Computed values

LAK + Boltzmann transport with a constant relaxation time predicts that B20 ReSi (r2SCAN-optimized geometry) (remark: the same calculation in r2SCAN missed its lab check on Hall coefficients for a constant mean free path; the mean Hall coefficient's sign depends on the scattering that is assumed) has an ordinary Hall coefficient for ω_cτ ≪ 1 at 295 K (R_H < 0 for electrons) of -0.377 ×10⁻¹⁰ m³/C.
r2SCAN + spin-orbit coupling + Boltzmann transport with a constant mean free path gives YAgPb [P-62m] (r2SCAN structure) (remark: the same calculation in r2SCAN missed its lab check; so anisotropic that a polycrystal's value can lie far from the mean) an initial slope dρ_H/dB of the ordinary Hall resistivity for B ∥ a at 295 K (negative if electron-like) of -61.7 ×10⁻¹⁰ m³/C, a low-field ordinary R_H (295 K, H ∥ c) of 71.2 ×10⁻¹⁰ m³/C and a 295 K ordinary Hall coeff. (low field, avg. over directions, − for electrons, + for holes) of -17.4 ×10⁻¹⁰ m³/C.
r2SCAN + spin-orbit coupling + Boltzmann transport with a constant mean free path predicts that Rh6Sn4B [P6_3/mmc] (r2SCAN-optimized geometry) (remark: the same calculation in r2SCAN missed its lab check; a component's sign depends on the scattering that is assumed; so anisotropic that a polycrystal's value can lie far from the mean) has an initial slope dρ_H/dB of the ordinary Hall resistivity for B ∥ a at 295 K (negative if electron-like) of 9.03 ×10⁻¹⁰ m³/C, a low-field ordinary R_H (295 K, H ∥ c) of 2.26 ×10⁻¹⁰ m³/C and a 295 K ordinary Hall coeff. (low field, avg. over directions, − for electrons, + for holes) of 6.77 ×10⁻¹⁰ m³/C.
LAK + Boltzmann transport with a constant relaxation time gives Ta3AlC2 [P63/mmc] (r2SCAN structure) (remark: the same calculation in r2SCAN missed its lab check on Hall coefficients for a constant mean free path) an initial slope dρ_H/dB of the ordinary Hall resistivity for B ∥ a at 295 K (negative if electron-like) of 3.29 ×10⁻¹⁰ m³/C, a low-field ordinary R_H (295 K, H ∥ c) of -59.2 ×10⁻¹⁰ m³/C and a 295 K ordinary Hall coeff. (low field, avg. over directions, − for electrons, + for holes) of -17.5 ×10⁻¹⁰ m³/C.
r2SCAN + spin-orbit coupling + Boltzmann transport with a constant mean free path predicts that Chevrel-phase SnMo6Se8 (r2SCAN-optimized geometry) (remark: the same calculation in r2SCAN missed its lab check; the mean Hall coefficient's sign depends on the scattering that is assumed) has an initial slope dρ_H/dB of the ordinary Hall resistivity for B ∥ a at 295 K (negative if electron-like) of 5.78 ×10⁻¹⁰ m³/C, a low-field ordinary R_H (295 K, H ∥ c) of -2.87 ×10⁻¹⁰ m³/C and a 295 K ordinary Hall coeff. (low field, avg. over directions, − for electrons, + for holes) of 2.90 ×10⁻¹⁰ m³/C.
r2SCAN + Boltzmann transport with a constant relaxation time predicts that YAlGe [Cmcm] (r2SCAN structure, axes a < c < b) (remark: this method missed its lab check on Hall coefficients for a constant mean free path; a component's sign depends on the scattering that is assumed; so anisotropic that a polycrystal's value can lie far from the mean) has an initial slope dρ_H/dB of the ordinary Hall resistivity for B ∥ a at 295 K (negative if electron-like) of -0.919 ×10⁻¹⁰ m³/C, an initial slope dρ_H/dB of the ordinary Hall resistivity for B ∥ b at 295 K (negative if electron-like) of -3.72 ×10⁻¹⁰ m³/C, a low-field ordinary R_H (295 K, H ∥ c) of 7.45 ×10⁻¹⁰ m³/C and a 295 K ordinary Hall coeff. (low field, avg. over directions, − for electrons, + for holes) of 0.939 ×10⁻¹⁰ m³/C.
PBEsol + Boltzmann transport with a constant relaxation time gives LaPd2Ga [Pnma] (r2SCAN structure, axes c < b < a) (remark: the same calculation in r2SCAN missed its lab check on Hall coefficients for a constant mean free path; a component's sign depends on the scattering that is assumed) an initial slope dρ_H/dB of the ordinary Hall resistivity for B ∥ a at 295 K (negative if electron-like) of 3.97 ×10⁻¹⁰ m³/C, an initial slope dρ_H/dB of the ordinary Hall resistivity for B ∥ b at 295 K (negative if electron-like) of 1.07 ×10⁻¹⁰ m³/C, a low-field ordinary R_H (295 K, H ∥ c) of 4.39 ×10⁻¹⁰ m³/C and a 295 K ordinary Hall coeff. (low field, avg. over directions, − for electrons, + for holes) of 3.15 ×10⁻¹⁰ m³/C.
r2SCAN + Boltzmann transport with a constant relaxation time gives Nb3S4 [P6_3/m] (r2SCAN-optimized geometry) (remark: this method missed its lab check on Hall coefficients for a constant mean free path; the mean Hall coefficient's sign depends on the scattering that is assumed; so anisotropic that a polycrystal's value can lie far from the mean) an initial slope dρ_H/dB of the ordinary Hall resistivity for B ∥ a at 295 K (negative if electron-like) of -9.92 ×10⁻¹⁰ m³/C, a low-field ordinary R_H (295 K, H ∥ c) of 7.96 ×10⁻¹⁰ m³/C and a 295 K ordinary Hall coeff. (low field, avg. over directions, − for electrons, + for holes) of -3.96 ×10⁻¹⁰ m³/C.
r2SCAN + Boltzmann transport with a constant relaxation time gives Ta6S [P-1] (r²SCAN geometry, a < c < b setting) (remark: this method missed its lab check on Hall coefficients for a constant mean free path; the mean Hall coefficient's sign depends on the scattering that is assumed) a 295 K ordinary Hall coeff. (low field, avg. over directions, − for electrons, + for holes) of -5.11 ×10⁻¹⁰ m³/C.
r2SCAN + spin-orbit coupling + Boltzmann transport with a constant relaxation time gives LaPd2Ga3 [P6/mmm] (r2SCAN-optimized geometry) (remark: the same calculation in r2SCAN missed its lab check on Hall coefficients for a constant mean free path) an initial slope dρ_H/dB of the ordinary Hall resistivity for B ∥ a at 295 K (negative if electron-like) of 1.24 ×10⁻¹⁰ m³/C, a low-field ordinary R_H (295 K, H ∥ c) of 0.727 ×10⁻¹⁰ m³/C and a 295 K ordinary Hall coeff. (low field, avg. over directions, − for electrons, + for holes) of 1.07 ×10⁻¹⁰ m³/C.
PBEsol + Boltzmann transport with a constant mean free path gives Sr2Au6Zn3 [R-3c] (r2SCAN structure) (remark: the same calculation in r2SCAN missed its lab check; the mean Hall coefficient's sign depends on the scattering that is assumed) an initial slope dρ_H/dB of the ordinary Hall resistivity for B ∥ a at 295 K (negative if electron-like) of -2.63 ×10⁻¹⁰ m³/C, a low-field ordinary R_H (295 K, H ∥ c) of 2.84 ×10⁻¹⁰ m³/C and a 295 K ordinary Hall coeff. (low field, avg. over directions, − for electrons, + for holes) of -0.811 ×10⁻¹⁰ m³/C.
PBEsol + Boltzmann transport with a constant mean free path gives Y4C5 [Pbam] (r2SCAN structure, axes c < a < b) (remark: the same calculation in r2SCAN missed its lab check) an initial slope dρ_H/dB of the ordinary Hall resistivity for B ∥ a at 295 K (negative if electron-like) of -2.31 ×10⁻¹⁰ m³/C, an initial slope dρ_H/dB of the ordinary Hall resistivity for B ∥ b at 295 K (negative if electron-like) of -3.34 ×10⁻¹⁰ m³/C, a low-field ordinary R_H (295 K, H ∥ c) of 10.2 ×10⁻¹⁰ m³/C and a 295 K ordinary Hall coeff. (low field, avg. over directions, − for electrons, + for holes) of 1.52 ×10⁻¹⁰ m³/C.
HSE06 + Boltzmann transport with a constant relaxation time predicts that Hg2AsF6 [C2/m] (r²SCAN geometry, a < c < b setting) (remark: the same calculation in r2SCAN missed its lab check on Hall coefficients for a constant mean free path; without dispersion, so weakly bound layers or chains may lie too far apart; so anisotropic that a polycrystal's value can lie far from the mean; numerically unsure, as it hardly conducts in one direction) has a 295 K ordinary Hall coeff. (low field, avg. over directions, − for electrons, + for holes) of 8.13 ×10⁻¹⁰ m³/C.
HSE06 + Boltzmann transport with a constant relaxation time gives Y5Ru2 [C2/c] (r2SCAN structure, axes b < c < a) (remark: the same calculation in r2SCAN missed its lab check on Hall coefficients for a constant mean free path) a 295 K ordinary Hall coeff. (low field, avg. over directions, − for electrons, + for holes) of -13.1 ×10⁻¹⁰ m³/C.
PBEsol + Boltzmann transport with a constant relaxation time gives BaMg4Si3 [P4/mmm] (r2SCAN structure) (remark: the same calculation in r2SCAN missed its lab check on Hall coefficients for a constant mean free path) an initial slope dρ_H/dB of the ordinary Hall resistivity for B ∥ a at 295 K (negative if electron-like) of 10.5 ×10⁻¹⁰ m³/C, a low-field ordinary R_H (295 K, H ∥ c) of -7.71 ×10⁻¹⁰ m³/C and a 295 K ordinary Hall coeff. (low field, avg. over directions, − for electrons, + for holes) of 4.43 ×10⁻¹⁰ m³/C.
HSE06 + Boltzmann transport with a constant mean free path predicts that CaZn2 [P6_3/mmc] (r2SCAN-optimized geometry) (remark: the same calculation in r2SCAN missed its lab check) has an initial slope dρ_H/dB of the ordinary Hall resistivity for B ∥ a at 295 K (negative if electron-like) of 2.80 ×10⁻¹⁰ m³/C, a low-field ordinary R_H (295 K, H ∥ c) of 1.08 ×10⁻¹⁰ m³/C and a 295 K ordinary Hall coeff. (low field, avg. over directions, − for electrons, + for holes) of 2.23 ×10⁻¹⁰ m³/C.
r2SCAN + Boltzmann transport with a constant mean free path gives Cu7Cd4As [Pnnm] (after r2SCAN structural relaxation, unit cell with c < a < b) (remark: this method missed its lab check; a component's sign depends on the scattering that is assumed; the bands' parts of the mean Hall coefficient nearly cancel, so unequal scattering could change even its sign) an initial slope dρ_H/dB of the ordinary Hall resistivity for B ∥ a at 295 K (negative if electron-like) of 0.170 ×10⁻¹⁰ m³/C, an initial slope dρ_H/dB of the ordinary Hall resistivity for B ∥ b at 295 K (negative if electron-like) of -0.173 ×10⁻¹⁰ m³/C, a low-field ordinary R_H (295 K, H ∥ c) of 1.65 ×10⁻¹⁰ m³/C and a 295 K ordinary Hall coeff. (low field, avg. over directions, − for electrons, + for holes) of 0.548 ×10⁻¹⁰ m³/C.
LAK + Boltzmann transport with a constant relaxation time gives Hf3Te2 [I4/mmm] (r2SCAN structure) (remark: the same calculation in r2SCAN missed its lab check on Hall coefficients for a constant mean free path; without dispersion, so weakly bound layers or chains may lie too far apart; so anisotropic that a polycrystal's value can lie far from the mean) an initial slope dρ_H/dB of the ordinary Hall resistivity for B ∥ a at 295 K (negative if electron-like) of 7.82 ×10⁻¹⁰ m³/C, a low-field ordinary R_H (295 K, H ∥ c) of -2.97 ×10⁻¹⁰ m³/C and a 295 K ordinary Hall coeff. (low field, avg. over directions, − for electrons, + for holes) of 4.22 ×10⁻¹⁰ m³/C.
r2SCAN + spin-orbit coupling + Boltzmann transport with a constant mean free path predicts that YIr4B4 [P42/n] (r2SCAN structure) (remark: the same calculation in r2SCAN missed its lab check; so anisotropic that a polycrystal's value can lie far from the mean) has an initial slope dρ_H/dB of the ordinary Hall resistivity for B ∥ a at 295 K (negative if electron-like) of 4.81 ×10⁻¹⁰ m³/C, a low-field ordinary R_H (295 K, H ∥ c) of 10.1 ×10⁻¹⁰ m³/C and a 295 K ordinary Hall coeff. (low field, avg. over directions, − for electrons, + for holes) of 6.58 ×10⁻¹⁰ m³/C.
HSE06 + Boltzmann transport with a constant relaxation time predicts that CaAuAl [Pnma] (r2SCAN-relaxed structure, b < a < c) (remark: the same calculation in r2SCAN missed its lab check on Hall coefficients for a constant mean free path) has an initial slope dρ_H/dB of the ordinary Hall resistivity for B ∥ a at 295 K (negative if electron-like) of 2.56 ×10⁻¹⁰ m³/C, an initial slope dρ_H/dB of the ordinary Hall resistivity for B ∥ b at 295 K (negative if electron-like) of -1.69 ×10⁻¹⁰ m³/C, a low-field ordinary R_H (295 K, H ∥ c) of 1.96 ×10⁻¹⁰ m³/C and a 295 K ordinary Hall coeff. (low field, avg. over directions, − for electrons, + for holes) of 0.940 ×10⁻¹⁰ m³/C.
LAK + Boltzmann transport with a constant mean free path gives AgAuTe4 [P2/c] (r2SCAN-relaxed structure, b < a < c) (remark: the same calculation in r2SCAN missed its lab check; without dispersion, so weakly bound layers or chains may lie too far apart; its Fermi surface is small, so slight doping could change this greatly; it has a gap, or nearly one, in some functional, so may be no metal; so anisotropic that a polycrystal's value can lie far from the mean) a 295 K ordinary Hall coeff. (low field, avg. over directions, − for electrons, + for holes) of 204 ×10⁻¹⁰ m³/C.
HSE06 + Boltzmann transport with a constant relaxation time gives Pt5SnP [P4/mmm] (r2SCAN structure) (remark: the same calculation in r2SCAN missed its lab check on Hall coefficients for a constant mean free path; the lattice has imaginary phonons at 295 K in one or more functionals; a component's sign depends on the scattering that is assumed) an initial slope dρ_H/dB of the ordinary Hall resistivity for B ∥ a at 295 K (negative if electron-like) of 1.36 ×10⁻¹⁰ m³/C, a low-field ordinary R_H (295 K, H ∥ c) of -2.92 ×10⁻¹⁰ m³/C and a 295 K ordinary Hall coeff. (low field, avg. over directions, − for electrons, + for holes) of -0.067 ×10⁻¹⁰ m³/C.
LAK + Boltzmann transport with a constant relaxation time predicts that B2 LaTl (r2SCAN-optimized geometry) (remark: the same calculation in r2SCAN missed its lab check on Hall coefficients for a constant mean free path; the mean Hall coefficient's sign depends on the scattering that is assumed) has an ordinary Hall coefficient for ω_cτ ≪ 1 at 295 K (R_H < 0 for electrons) of -9.51 ×10⁻¹⁰ m³/C.
PBEsol + Boltzmann transport with a constant mean free path gives SnP3 [R-3m] (r2SCAN-optimized geometry) (remark: the same calculation in r2SCAN missed its lab check) an initial slope dρ_H/dB of the ordinary Hall resistivity for B ∥ a at 295 K (negative if electron-like) of -3.10 ×10⁻¹⁰ m³/C, a low-field ordinary R_H (295 K, H ∥ c) of -0.843 ×10⁻¹⁰ m³/C and a 295 K ordinary Hall coeff. (low field, avg. over directions, − for electrons, + for holes) of -2.35 ×10⁻¹⁰ m³/C.
r2SCAN + spin-orbit coupling + Boltzmann transport with a constant mean free path predicts that BaSn3 [P63/mmc] (r2SCAN structure) (remark: the same calculation in r2SCAN missed its lab check; so anisotropic that a polycrystal's value can lie far from the mean) has an initial slope dρ_H/dB of the ordinary Hall resistivity for B ∥ a at 295 K (negative if electron-like) of -4.20 ×10⁻¹⁰ m³/C, a low-field ordinary R_H (295 K, H ∥ c) of -18.4 ×10⁻¹⁰ m³/C and a 295 K ordinary Hall coeff. (low field, avg. over directions, − for electrons, + for holes) of -8.93 ×10⁻¹⁰ m³/C.
HSE06 + Boltzmann transport with a constant mean free path predicts that YCoAl2 [Cmcm] (r²SCAN geometry, a < c < b setting) (remark: the same calculation in r2SCAN missed its lab check) has an initial slope dρ_H/dB of the ordinary Hall resistivity for B ∥ a at 295 K (negative if electron-like) of -2.95 ×10⁻¹⁰ m³/C, an initial slope dρ_H/dB of the ordinary Hall resistivity for B ∥ b at 295 K (negative if electron-like) of 1.57 ×10⁻¹⁰ m³/C, a low-field ordinary R_H (295 K, H ∥ c) of -1.15 ×10⁻¹⁰ m³/C and a 295 K ordinary Hall coeff. (low field, avg. over directions, − for electrons, + for holes) of -0.843 ×10⁻¹⁰ m³/C.
LAK + Boltzmann transport with a constant mean free path gives Pd2In [Pnma] (r2SCAN-relaxed structure, b < a < c) (remark: the same calculation in r2SCAN missed its lab check; the mean Hall coefficient's sign depends on the scattering that is assumed; so anisotropic that a polycrystal's value can lie far from the mean) an initial slope dρ_H/dB of the ordinary Hall resistivity for B ∥ a at 295 K (negative if electron-like) of 0.699 ×10⁻¹⁰ m³/C, an initial slope dρ_H/dB of the ordinary Hall resistivity for B ∥ b at 295 K (negative if electron-like) of -3.58 ×10⁻¹⁰ m³/C, a low-field ordinary R_H (295 K, H ∥ c) of 1.52 ×10⁻¹⁰ m³/C and a 295 K ordinary Hall coeff. (low field, avg. over directions, − for electrons, + for holes) of -0.454 ×10⁻¹⁰ m³/C.
LAK + Boltzmann transport with a constant mean free path gives Y3GaC [Pm-3m] (r2SCAN-optimized geometry) (remark: the same calculation in r2SCAN missed its lab check; its Fermi surface is small, so slight doping could change this greatly) an ordinary Hall coefficient for ω_cτ ≪ 1 at 295 K (R_H < 0 for electrons) of -166 ×10⁻¹⁰ m³/C.
PBEsol + Boltzmann transport with electron-phonon scattering gives NbS [P-6m2] (remark: the same calculation in r2SCAN missed its lab check on Hall coefficients for a constant mean free path) an initial slope dρ_H/dB of the ordinary Hall resistivity for B ∥ a at 295 K (negative if electron-like) of -0.142 ×10⁻¹⁰ m³/C, a low-field ordinary R_H (295 K, H ∥ c) of -1.43 ×10⁻¹⁰ m³/C, a 295 K ordinary Hall coeff. (low field, avg. over directions, − for electrons, + for holes) of -0.570 ×10⁻¹⁰ m³/C and a lattice-scattering-limited Hall mobility at 295 K based on averages over directions of 3.6 cm²/(V s).
r2SCAN + Boltzmann transport with a constant relaxation time predicts that Hf5GaSn3 [P6_3/mcm] (r2SCAN-optimized geometry) (remark: this method missed its lab check on Hall coefficients for a constant mean free path; so anisotropic that a polycrystal's value can lie far from the mean) has an initial slope dρ_H/dB of the ordinary Hall resistivity for B ∥ a at 295 K (negative if electron-like) of -0.286 ×10⁻¹⁰ m³/C, a low-field ordinary R_H (295 K, H ∥ c) of -1.19 ×10⁻¹⁰ m³/C and a 295 K ordinary Hall coeff. (low field, avg. over directions, − for electrons, + for holes) of -0.586 ×10⁻¹⁰ m³/C.
LAK + Boltzmann transport with a constant mean free path gives AgTe3 [Im-3m] (r2SCAN structure) (remark: the same calculation in r2SCAN missed its lab check; without dispersion, so weakly bound layers or chains may lie too far apart; the lattice has imaginary phonons at 295 K in one or more functionals) an ordinary Hall coefficient for ω_cτ ≪ 1 at 295 K (R_H < 0 for electrons) of -1.34 ×10⁻¹⁰ m³/C.
r2SCAN + Boltzmann transport with a constant relaxation time predicts that Y2C3 [I-43d] (r2SCAN-optimized geometry) (remark: this method missed its lab check on Hall coefficients for a constant mean free path) has an ordinary Hall coefficient for ω_cτ ≪ 1 at 295 K (R_H < 0 for electrons) of 18.2 ×10⁻¹⁰ m³/C.